Calculated properties

crystal  symmetry  case  method  result
Ag1 Cu1 (001)  #11  17.9 Å thin film  PBEsol  density of electronic states g(E) within roughly 0.2 eV on either side of the Fermi level 0.279 states/eV per atom
NbRh  Pmma  (001) surface, 14.4 Å film  PBEsol  density of electronic states g(E) within roughly 0.2 eV on either side of the Fermi level 1.004 states/eV per atom
Ca3 N6 Y1 Zr2 (010)  #12  15.1 Å thin film  HSE06  density of electronic states g(E) within roughly 0.2 eV on either side of the Fermi level 0.263 states/eV per atom
TiAu2Al  -  (110) film, about 9 Å thick, with In for the outermost Al  r²SCAN  density of electronic states g(E) within roughly 0.2 eV on either side of the Fermi level 0.532 states/eV per atom; near-EF spin polarization 29.10 %; largest atomic spin magnetic moment 0.863 Bohr magnetons